{"compound": "a-InGaZnO4 obtained at a quenching rate of 270 K ps⁻¹", "system": "O atom (bonded to 1 In, 1 Ga and 1 Zn at 1.85 to 2.15 Å), sample 5, generated by quenching, no defect introduced", "method": "HSE06 on r2SCAN geometries", "remark": "such values missed their lab check; a learned potential made the glass", "C_Q(¹⁷O) [MHz]": 4.69}